Compound; System; Method; Remark; Molecular adsorption energy (negative if bound) [eV]
a-SiO2 slab with 4.1 surface OH per nm²; "bis(cyclopentadienyl)ruthenium adsorbed on a full inhibitor layer of (dimethylamino)trimethylsilane (bound by SiMe3(NMe2) + H* → SiC3H9* + C2H7N; 2.8 per nm²), less one molecule per cell,, 1.45 nm² of surface per supercell"; rev-vdW-DF2//r²SCAN+rVV10; "not checked against measurements; one patch of a glass that a learned potential made; the slab has a lower form"; -0.64